VNi2Be in P4/mmm | r2SCAN | volume per atom 10 Å³ per atom
rhombohedral Ga$_{16}$Al$_{15}$Ge$_{2}$As$_{31}$ in R3m | r2SCANh | ρ 4.54 g/cm³